DFT (r2SCAN) predicts that SrLaAgSn in F-43m has a formation energy of -0.6 eV/atom.
r2SCAN+rVV10 gives tetragonal iron sulfide Fe4S5 in P4/n, no. 85 a formation energy of -0.5 eV/atom.